First-principles data

formula	system	functional	remark	result
the aqueous cleavage of the Sc-O bond of Sc(OH)F(H2O)-OSc(OH)2(H2O) (a cluster model of Sc2O3) by acid hydrolysis with H3O⁺	3 further explicit waters, etchant at 1 mol/L, hydrolysis	ωB97M-V/SMD//B3LYP-D4	this method missed its lab check; the metal has fewer neighbors than in many solids, so may react far more easily than its film; the metal may hold too few waters; ωB97M-V's barriers on metals are below measured ones; forms with a further bridge, which can be much lower, were left out	continuum solvation part of the Gibbs energy barrier at 25 °C 1.0 kJ/mol; zero-point part of the Gibbs energy barrier at 25 °C -2.7 kJ/mol; thermal enthalpy part of the Gibbs energy barrier at 25 °C -2.8 kJ/mol; entropic (-TΔS) part of the Gibbs energy barrier at 25 °C 3.9 kJ/mol
Ge(GeH3)3-GeH3 + H2O2 reaction in water (Ge–Ge bond oxidation, Ge cluster model)	3 additional explicit water molecules, 1 M etchant, single-step oxidation	ωB97M-V/SMD//B3LYP-D4	this method missed its lab check; ωB97M-V's barriers for Ge and SiGe are far above those from measured etch rates	continuum solvation part of the Gibbs energy barrier at 25 °C 39.5 kJ/mol; zero-point part of the Gibbs energy barrier at 25 °C 0.7 kJ/mol; thermal enthalpy part of the Gibbs energy barrier at 25 °C -1.7 kJ/mol